Calculated properties

We ran r2SCAN meta-GGA on Zn₂Mn₂Nb₂O₉ in P3̄c1, no. 165 and found that its compression modulus is 151 GPa.

We ran r2SCAN meta-GGA on Ti₂GeO₆ in P3̄1m, no. 162 and found that its compression modulus is 248 GPa.

We ran r2SCAN meta-GGA on MgGa₃ in Pm3̄m, no. 221 and found that its compression modulus is 58 GPa.

When trirutile magnesium bismuthate is calculated with r2SCAN meta-GGA, the compression modulus is 142 GPa.

We ran r²SCAN+U on KGe₂V₃O₉ in P6₃/mmc, no. 194 and found that its compression modulus is 105 GPa.

We ran r²SCAN+rVV10 on K2Sn2S3 in I213 and found that its compression modulus is 14 GPa.

We ran r2SCAN meta-GGA on AgInSnS₄ in Imma, no. 74 and found that its compression modulus is 71 GPa.

We ran r2SCAN meta-GGA on Ni2PdSi in P4/mmm and found that its compression modulus is 222 GPa.

We ran r2SCAN meta-GGA on MgMnTe₂ in R3̄m, no. 166 and found that its compression modulus is 53 GPa.

When Sc2SiTe in P63/mmc is calculated with r2SCAN meta-GGA, the compression modulus is 73 GPa.

We ran r²SCAN+rVV10 on ordered Mg₀.₂Zn₀.₈Te in I4̄, no. 82 and found that its compression modulus is 49 GPa.

We ran r2SCAN meta-GGA on calcium gallogermanate in C2, no. 5 and found that its compression modulus is 117 GPa.

When TbMn6Sn4Ge2 in P6/mmm is calculated with r2SCAN meta-GGA, the compression modulus is 66 GPa.

We ran DFT (PBEsol) on Ca2YSe3 in P-3m1 and found that its compression modulus is 62 GPa.

We ran r²SCAN+D4 on TeF4 in P212121 and found that its compression modulus is 14 GPa.

When Al₂GeS in I4̄2d, no. 122 is calculated with r²SCAN+rVV10, the compression modulus is 71 GPa.

We ran r²SCAN+rVV10 on RbAlP in C2/m, no. 12 and found that its compression modulus is 35 GPa.

We ran r2SCAN meta-GGA on BaPdBi in P6̄m2, no. 187 and found that its compression modulus is 48 GPa.

When UCo in I2₁3, no. 199 is calculated with r2SCAN meta-GGA, the compression modulus is 211 GPa.

When Ca4PdO6 in R-3c is calculated with r²SCAN+rVV10, the compression modulus is 124 GPa.

When Ho2ZnSb4 in P-4m2 is calculated with r2SCAN meta-GGA, the compression modulus is 64 GPa.

We ran r2SCAN meta-GGA on β-tellurium trioxide and found that its compression modulus is 112 GPa.

We ran r2SCAN meta-GGA on Nb₃Fe₂₀B₆ in Fm3̄m, no. 225 and found that its compression modulus is 207 GPa.

When CsAg(NO₃)₂ in C2/m, no. 12 is calculated with r²SCAN+rVV10, the compression modulus is 27 GPa.